crystal & symmetry & expt. & method & static dielectric constant \\
\hline
hexagonal LaF$_3$ & P6$_3$/mmc & LaF3 (hexagonal, P-3c1): static permittivity 13 & r²SCAN & 16 \\
triclinic ThGeP$_2$N$_6$ & P1 & - & r²SCAN & 23 \\